DFT results

zinc-blende ZnS, Sn_Zn, in its lowest form at each charge
functional: HSE06
remark: not checked against measurements
principal value of the isotropic elastic dipole tensor, P, for q = 0 (positive = expansive): 10.4 eV

ZnTe (F-43m), Ge on Zn's site, in its lowest form at each charge
functional: r2SCAN
remark: not checked against measurements
principal value of the isotropic elastic dipole tensor, P, for q = 0 (positive = expansive): 5.5 eV

zinc-blende GaP (F-43m), interstitial Be, in the lowest form on its migration path
functional: HSE06
remark: not checked against measurements
principal value of the isotropic elastic dipole tensor, P, for q = +2 and EF = E_VBM (positive = expansive): 5.1 eV

zinc-blende InP (F-43m), Sb_In, in its lowest form at each charge
functional: HSE06
principal value of the isotropic elastic dipole tensor, P, for q = 0 (positive = expansive): 5.2 eV